Calculations on a Zn atom (bonded to 5 O; 3.98 Å from the defect) at an O vacancy holding one H (charge -1; as H on metal; the missing O was bonded to 2 Ga and 1 Zn; nearest metals Zn at 1.6 Å, Ga at 1.8 Å, Zn at 3.0 Å, Ga at 3.2 Å and Zn at 3.3 Å) in amorphous Ga-Zn oxide (Ga:Zn = 1:2) with r2SCAN (remark: not checked against measurements; a learned potential made the glass; metals trap two of the electrons, and in HSE06 such forms are almost never as stable as charge +1; without the cell's charged background, about 0.2 eV higher per unit of positive charge; with the core hole its sign may differ) yield a ΔEB(Zn 1s, initial state) with respect to the pristine-film Zn average of -0.07 eV and a Zn 1s binding energy shift without final-state effects, relative to the same atom in the absence of the defect of 0.10 eV.
Calculations on a Zn atom (bonded to 4 O; 2.09 Å from the defect) at an O vacancy holding one H (charge +1; as H on metal; the missing O was bonded to 2 In and 1 Zn; nearest metals In at 2.0 Å, Zn at 2.1 Å, In at 2.2 Å, In at 3.1 Å and Zn at 3.7 Å) in In-Zn-O in the amorphous phase (In:Zn at. ratio 1:1) with r2SCAN (remark: not checked against measurements; a learned potential made the glass; without the cell's charged background, about 0.2 eV higher per unit of positive charge; with the core hole its sign may differ) yield a ΔEB(Zn 1s, initial state) with respect to the pristine-film Zn average of 0.25 eV and a Zn 1s binding energy shift without final-state effects, relative to the same atom in the absence of the defect of 0.42 eV.
Calculations on a Zn atom (bonded to 4 O; 3.92 Å from the defect) at interstitial H (charge -1; as H on metal; nearest metals In at 1.9 Å, In at 2.0 Å, Zn at 3.1 Å, Zn at 3.2 Å and In at 3.3 Å) in a-In–Ga–Zn–O with cation ratio In:Ga:Zn = 2:1:2 with r2SCAN (remark: not checked against measurements; a learned potential made the glass; the structure isn't a minimum in HSE06; usually not the lowest form at this charge; without the cell's charged background, about 0.2 eV higher per unit of positive charge; with the core hole its sign may differ) yield a ΔEB(Zn 1s, initial state) with respect to the pristine-film Zn average of 0.12 eV and a Zn 1s binding energy shift without final-state effects, relative to the same atom in the absence of the defect of 0.11 eV.
With r2SCAN, we obtain for a Zn atom (bonded to 3 O; 3.89 Å from the defect) at an O vacancy (charge 0; the missing O was bonded to 2 Ga and 1 Zn; nearest metals Ga at 2.1 Å, Ga at 2.4 Å, Zn at 2.6 Å, In at 3.6 Å and In at 3.6 Å) in low-density a-InGaZnO₄ model with ρ = 4.75 g·cm⁻³ (remark: not checked against measurements; a learned potential made the glass; with the core hole its sign may differ) a ΔEB(Zn 1s, initial state) with respect to the pristine-film Zn average of 0.49 eV and a Zn 1s binding energy shift without final-state effects, relative to the same atom in the absence of the defect of 0.06 eV.
With r2SCAN, we obtain for a Zn atom (bonded to 4 O; 2.40 Å from the defect) at interstitial H (charge +1; as a hydroxyl; nearest metals Zn at 2.3 Å, Zn at 2.4 Å, Zn at 2.4 Å, In at 2.5 Å and Zn at 2.6 Å) in amorphous In-Ga-Zn oxide (In:Ga:Zn = 1:1:4) (remark: not checked against measurements; a learned potential made the glass; includes a lasting rearrangement of the glass; without the cell's charged background, about 0.2 eV higher per unit of positive charge; with the core hole its sign may differ) a ΔEB(Zn 1s, initial state) with respect to the pristine-film Zn average of 0.17 eV and a Zn 1s binding energy shift without final-state effects, relative to the same atom in the absence of the defect of 0.14 eV.
Calculations on a Zn atom (bonded to 4 O; 2.20 Å from the defect) at an O vacancy holding one H (charge +1; as H on metal; the missing O was bonded to 2 In and 2 Zn; nearest metals Zn at 2.0 Å, In at 2.2 Å, Zn at 2.2 Å, In at 2.3 Å and Ga at 3.7 Å) in a-In–Ga–Zn–O with cation ratio In:Ga:Zn = 5:1:6 with r2SCAN (remark: not checked against measurements; a learned potential made the glass; without the cell's charged background, about 0.2 eV higher per unit of positive charge; with the core hole its sign may differ) yield a ΔEB(Zn 1s, initial state) with respect to the pristine-film Zn average of 0.26 eV and a Zn 1s binding energy shift without final-state effects, relative to the same atom in the absence of the defect of 0.02 eV.
Calculations on a Zn atom (bonded to 4 O; 3.75 Å from the defect) at an O vacancy (charge +2; the missing O was bonded to 1 Ga and 3 Zn; nearest metals Zn at 2.1 Å, Ga at 2.3 Å, Zn at 2.5 Å, Zn at 2.6 Å and Zn at 3.1 Å) in amorphous In-Ga-Zn oxide (In:Ga:Zn = 1:3:6) with r2SCAN (remark: not checked against measurements; a learned potential made the glass; includes a lasting rearrangement of the glass; without the cell's charged background, about 0.2 eV higher per unit of positive charge; with the core hole its sign may differ) yield a ΔEB(Zn 1s, initial state) with respect to the pristine-film Zn average of 0.38 eV and a Zn 1s binding energy shift without final-state effects, relative to the same atom in the absence of the defect of -0.21 eV.
With r2SCAN, we obtain for a Zn atom (bonded to 4 O; 3.75 Å from the defect) at interstitial H (charge -1; as H on metal; nearest metals Zn at 1.7 Å, Ga at 1.7 Å, Zn at 2.8 Å, Zn at 2.9 Å and Ga at 3.1 Å) in amorphous In-Ga-Zn oxide (In:Ga:Zn = 5:1:3) (remark: not checked against measurements; a learned potential made the glass; usually not the lowest form at this charge; includes a lasting rearrangement of the glass; without the cell's charged background, about 0.2 eV higher per unit of positive charge; with the core hole its sign may differ) a ΔEB(Zn 1s, initial state) with respect to the pristine-film Zn average of 0.00 eV and a Zn 1s binding energy shift without final-state effects, relative to the same atom in the absence of the defect of -0.65 eV.
Calculations on a Zn atom (bonded to 6 O; to 5 O without the defect; 3.92 Å from the defect) at interstitial H (charge +1; as a hydroxyl; nearest metals Ga at 2.2 Å, Ga at 2.5 Å, Ga at 2.7 Å, In at 2.8 Å and Ga at 3.3 Å) in amorphous In-Ga-Zn oxide (In:Ga:Zn = 2:2:1) with r2SCAN (remark: not checked against measurements; a learned potential made the glass; without the cell's charged background, about 0.2 eV higher per unit of positive charge; with the core hole its sign may differ) yield a ΔEB(Zn 1s, initial state) with respect to the pristine-film Zn average of 0.22 eV and a Zn 1s binding energy shift without final-state effects, relative to the same atom in the absence of the defect of 0.07 eV.
With r2SCAN, we obtain for a Zn atom (bonded to 4 O; 3.34 Å from the defect) at an O vacancy holding one H (charge -1; as H on metal; the missing O was bonded to 4 Zn; nearest metals Zn at 1.4 Å, Zn at 1.6 Å, Zn at 1.8 Å, Zn at 2.2 Å and Zn at 3.6 Å) in Ga-Zn-O in the amorphous phase (Ga:Zn at. ratio 1:5) (remark: not checked against measurements; a learned potential made the glass; metals trap two of the electrons, and in HSE06 such forms are almost never as stable as charge +1; without the cell's charged background, about 0.2 eV higher per unit of positive charge; with the core hole its sign may differ) a ΔEB(Zn 1s, initial state) with respect to the pristine-film Zn average of -0.04 eV and a Zn 1s binding energy shift without final-state effects, relative to the same atom in the absence of the defect of -0.04 eV.
Calculations on a Zn atom (bonded to 4 O; 3.27 Å from the defect) at interstitial H (charge -1; as H on metal; nearest metals In at 1.9 Å, In at 2.0 Å, In at 2.2 Å, In at 3.2 Å and Zn at 3.3 Å) in In-Zn-O in the amorphous phase (In:Zn at. ratio 5:1) with r2SCAN (remark: not checked against measurements; a learned potential made the glass; usually not the lowest form at this charge; without the cell's charged background, about 0.2 eV higher per unit of positive charge; with the core hole its sign may differ) yield a ΔEB(Zn 1s, initial state) with respect to the pristine-film Zn average of -0.03 eV and a Zn 1s binding energy shift without final-state effects, relative to the same atom in the absence of the defect of -0.05 eV.
Calculations on a Zn atom (neighbours O at 1.95, 1.99, 2.03 and 2.46 Å; H at 1.70 Å; nearest metal Zn at 2.92 Å; 1.7 Å from the defect) at an O vacancy holding one H (charge +1; as H on metal; the missing O was bonded to 1 In, 1 Ga and 2 Zn; nearest metals In at 1.9 Å, Zn at 2.0 Å, Zn at 2.1 Å, Ga at 2.2 Å and Ga at 3.6 Å) in a-In–Ga–Zn–O with cation ratio In:Ga:Zn = 2:1:1 with r2SCAN (remark: not checked against measurements; a learned potential made the glass; without the cell's charged background, about 0.2 eV higher per unit of positive charge; with the core hole its sign may differ) yield a ΔEB(Zn 1s, initial state) with respect to the pristine-film Zn average of 0.49 eV and a Zn 1s binding energy shift without final-state effects, relative to the same atom in the absence of the defect of 0.43 eV.
With r2SCAN, we obtain for a Zn atom (bonded to 4 O; 3.63 Å from the defect) at an O vacancy holding one H (charge +1; as H on metal; the missing O was bonded to 1 In, 2 Ga and 1 Zn; nearest metals Ga at 1.8 Å, Ga at 2.1 Å, In at 2.2 Å, Zn at 2.4 Å and Zn at 3.6 Å) in amorphous In-Ga-Zn oxide (In:Ga:Zn = 1:2:1) (remark: not checked against measurements; a learned potential made the glass; without the cell's charged background, about 0.2 eV higher per unit of positive charge; with the core hole its sign may differ) a ΔEB(Zn 1s, initial state) with respect to the pristine-film Zn average of 0.37 eV and a Zn 1s binding energy shift without final-state effects, relative to the same atom in the absence of the defect of 0.05 eV.
With r2SCAN, we obtain for a Zn atom (bonded to 4 O; 3.49 Å from the defect) at an O vacancy holding two H (charge 0; as two H on metals; the missing O was bonded to 1 In and 3 Zn; nearest metals Zn at 1.8 Å, In at 2.1 Å, Zn at 2.1 Å, Zn at 2.6 Å and Zn at 3.5 Å) in a-In–Ga–Zn–O with cation ratio In:Ga:Zn = 1:1:2 (remark: not checked against measurements; a learned potential made the glass; with the core hole its sign may differ) a ΔEB(Zn 1s, initial state) with respect to the pristine-film Zn average of 0.26 eV and a Zn 1s binding energy shift without final-state effects, relative to the same atom in the absence of the defect of 0.03 eV.
With r2SCAN, we obtain for a Zn atom (bonded to 4 O; 2.40 Å from the defect) at interstitial H (charge -1; as H on metal; nearest metals In at 2.0 Å, In at 2.1 Å, Zn at 2.4 Å, Zn at 2.6 Å and Zn at 2.7 Å) in In-Zn-O in the amorphous phase (In:Zn at. ratio 1:3) (remark: not checked against measurements; a learned potential made the glass; usually not the lowest form at this charge; without the cell's charged background, about 0.2 eV higher per unit of positive charge; with the core hole its sign may differ) a ΔEB(Zn 1s, initial state) with respect to the pristine-film Zn average of 0.02 eV and a Zn 1s binding energy shift without final-state effects, relative to the same atom in the absence of the defect of -0.11 eV.
With r2SCAN, we obtain for a Zn atom (neighbours O at 1.82 and 1.92 Å; H at 1.58 Å; nearest metal Zn at 2.78 Å; 1.58 Å from the defect) at interstitial H (charge -1; as H on metal; nearest metals Zn at 1.6 Å, Zn at 1.7 Å, Zn at 2.4 Å, Zn at 2.8 Å and Ga at 3.5 Å) in Ga-Zn-O in the amorphous phase (Ga:Zn at. ratio 2:1) (remark: not checked against measurements; a learned potential made the glass; usually not the lowest form at this charge; includes a lasting rearrangement of the glass; without the cell's charged background, about 0.2 eV higher per unit of positive charge; with the core hole its sign may differ) a ΔEB(Zn 1s, initial state) with respect to the pristine-film Zn average of 0.78 eV and a Zn 1s binding energy shift without final-state effects, relative to the same atom in the absence of the defect of 0.80 eV.